Computed values

BC adsorbate on NiSi₂(111), Si-terminated | rev-vdW-DF2 | shortest adsorbate-to-substrate B–Si bond distance: 1.94 Å | shortest adsorbate-to-substrate B–Ni bond distance: 2.18 Å | shortest adsorbate-to-substrate C–Si bond distance: 1.98 Å | shortest adsorbate-to-substrate C–Ni bond distance: 2.14 Å | adsorbate B–C bond length: 1.44 Å
BC adsorbate on Si-terminated RhSi(011) with the MnP structure (lattice axes b < a < c) | rev-vdW-DF2 | shortest adsorbate-to-substrate B–Si bond distance: 1.87 Å | shortest adsorbate-to-substrate B–Rh bond distance: 2.35 Å | shortest adsorbate-to-substrate C–Si bond distance: 1.74 Å | shortest adsorbate-to-substrate C–Rh bond distance: 2.25 Å | adsorbate B–C bond length: 1.41 Å